W4SiC2P (P-6m2, No. 187) was studied in DFT-PBEsol, where its compression modulus equals 254 GPa.
Within DFT-PBEsol, Sc2GaAl2N5 (I-4m2, No. 119) is found to have a compression modulus of 172 GPa.
Within DFT (r2SCAN), AgCdCl3 (C2/m, No. 12) is found to have a compression modulus of 28 GPa.
Zr3Au (P4/mmm) was studied in DFT (r2SCAN), where its compression modulus equals 114 GPa.